trigonal ordered In0.5Al0.5N (space group P3m1, #156), neutral Al-on-In antisite defect, 36-atom cell, chemical potentials of the pure elements by DFT (LDA) (remark: doubtful: it includes the strain energy of another functional's geometry) → E_form -3.23 eV